With r2SCAN+rVV10, we obtain for the reaction tBuCOOH → C5H9O2* + H* (by C-H scission; tBuCOOH = pivalic acid) on Mo (110), bare (1.12 nm² cell) (remark: not checked against measurements) an adsorbed-product state energy with respect to the isolated reactants (with annealing of the surface) of -2.17 eV.